Task: estimate the hybrid DFT (HSE06) result for Tl3PaPu3Se8 in No. 166.
Answer: calculated electronic band gap 2.01 eV

Q: What does hybrid DFT (HSE06) give for Pa2Se4I in Ima2?
A: The calculated electronic band gap is 1.33 eV.